B2PAs (space group P-4m2), at 8 GPa by DD-RSH-CAM -> theoretical smallest direct gap 1.945 eV
BiNbO4 (bismuth niobate) (space group Cmc2_1, No. 36), +2% (001) biaxial strain by mTASK -> theoretical band gap 3.22 eV; vs experiment: unstrained BiNbO4 (phase not stated): band gap 2.6 eV
ThSi2-type yttrium disilicide (space group I4_1/amd, No. 141), under biaxial strain of +3% in the (110) plane, other dimensions fixed by DFT (PBEsol) (remark: without LO-TO splitting) -> top optical phonon 397 cm-1
Ag2CdGeS4 (space group I-4), +2.25% biaxial strain in the (001) plane by DFT (LDA) -> energy relative to the unstrained cell 3.679 meV/atom, mean in-plane stress, positive in tension 1.189 GPa
Zn3MgO4 (space group P-4m2, No. 115) by DFT (r2SCAN) -> lattice constant a 3.232 Å, lattice constant c 9.066 Å, density 4.988 g/cm³, mean distance to the nearest neighbour 1.971 Å, shortest distance from O to its first shell of neighbours 1.961 Å, longest distance from O to its first shell of neighbours 1.981 Å
SrLaPd2 (space group P4/mmm) by WC (remark: without LO-TO splitting) -> top optical phonon 153 cm-1
LaYGeMoO8 (space group I-4, No. 82) by DFT (PBEsol) (remark: doubtful: the cell and its end members may not have kept one structure) -> energy of mixing from La2GeMoO8 and Y2GeMoO8 in the I-4 structure 11.88 meV/atom
Nb4Ta3 (space group I4/mmm, No. 139) by DFT (PBEsol) (remark: without LO-TO splitting) -> top optical phonon 208 cm-1
BeCsAs (space group P-6m2, No. 187) by DFT (PBEsol) (remark: doubtful) -> mean electronic relative permittivity 7.796, long-wavelength refractive index (mean over directions) 2.792
ZnO2 (zinc peroxide) (space group Pa-3, No. 205) by MACE-MPA-0 (machine-learned potential) -> energy of formation -0.89 eV/atom; vs experiment: formation enthalpy -300 kJ/mol
rhombohedral perovskite lanthanum gallate, ε_[1-100] = +3.6%, uniaxial by PET-OMat-S (machine-learned potential) -> energy relative to the unstrained cell 9.146 meV/atom, uniaxial stress, positive in tension 6.540 GPa
Zr2Cu4Se3S3 (space group Cm, No. 8) by vdW-DF2 -> volume 23.3 Å³/atom
NbTa2Hf3C6 (space group P-3m1, No. 164), using the Ti3Ta2NbC6 cell parameters by DFT (r2SCAN) -> resistivity from phonons at 300 K (in the basal plane) 13.06 μΩ cm, resistivity from phonons at 300 K (along c) 11.93 μΩ cm, electron-phonon coupling constant λ 0.477, electrons' mean free path at 300 K 8.520 nm
AgPd4Sr (space group F-43m, No. 216) by DFT (r2SCAN) -> electron-phonon coupling constant λ 0.295, electrons' mean free path at 300 K 6.514 nm
WIr5Al4 (space group P4/mmm) by DFT (LDA) (remark: doubtful: it includes the strain energy of another functional's geometry) -> energy of formation -0.77 eV/atom
AlLu2CaO (space group P4/mmm, No. 123) by hybrid DFT (HSE06) -> lowest optical phonon at the zone centre (negative if imaginary) 96.40 cm⁻¹